First-principles data

compound & symmetry & system & theory & remark & surface energy [J/m2] & lab value \\
\hline
IrPtGeSi & P21/m, monoclinic & (010) slab, 3.6-Å-thick slab & DFT-PBEsol & - & 1.4 & - \\
Ga3PAs2 & Imm2, orthorhombic & (100) slab, 4.0-Å-thick slab & DFT-PBE & - & 0.5 & - \\
PdCoOSe & R3m, rhombohedral & (11-20) slab, 9.5-Å-thick slab & DFT-PBE & - & 0.3 & - \\
Sc2AlN3 & Immm, orthorhombic & (001) slab, 9.2-Å-thick slab & DFT-PBE & doubtful: it includes the strain energy of another functional's geometry & 2.5 & - \\
rock-salt MgO & - & (001) slab, 10.4-Å-thick slab & DFT-r2SCAN & - & 1.1 & surface energy 1.2 J/m² (rock-salt, (001) face) \\
PbSn4Se5 & I4/mmm & (100) surface, 6.3 Å film & r²SCAN+rVV10 & doubtful: it includes the strain energy of another functional's geometry & 0.6 & - \\
TiO2 & Pnma & (010) surface, 9.4 Å film & MACE-MPA-0 (machine-learned potential) & - & 0.5 & TiO2 (rutile, P42/mnm): mean surface energy 2.2 J/m² (calorimetry) \\
Sc2TiSiO7 & Cm, monoclinic & (010) slab, 8.7-Å-thick slab & DFT-PBE & doubtful: it includes the strain energy of another functional's geometry & 1.2 & - \\